Calculated properties

When ScSbTe3 (#62) is calculated with DFT-PBEsol, the reciprocal of the direction-averaged inverse hole effective mass is 0.448 mₑ, the shear modulus (VRH average) is 14.18 GPa, the Hill Young's modulus E_H is 37.02 GPa, the VRH Poisson's ratio is 0.305 and the polycrystalline longitudinal sound velocity is 2.934 km/s.